At the MACE-MPA-0+D3(BJ) (machine-learned potential) level, HfZrTi<sub>2</sub>O<sub>8</sub> (No. 6) (uniaxial [001] strain of -2%) shows a strain energy of 0.932 meV atom⁻¹ and a tension-positive uniaxial stress of -0.753 GPa.

At the PBE level, ZnTe (-3% equibiaxial strain in (110), other strain components zero) shows a strain energy of 19.28 meV atom⁻¹ and a mean in-plane stress (negative in compression) of -3.592 GPa.